compound, space group, functional, result
Ni₃Cu₂Pt, "C2/m, no. 12", AM05, magnetic moment 0.26 μB/atom
CuInSn, "F4̄3m, no. 216", DFT (LDA), formation energy -0.04 eV/atom
CdGeTeO₆, "P312, no. 149", MS0, volume 12.1 Å³/atom
WMoPt₂Al₄, "Pmmm, no. 47", DFT-PBEsol, elastic Debye temperature 337.1 K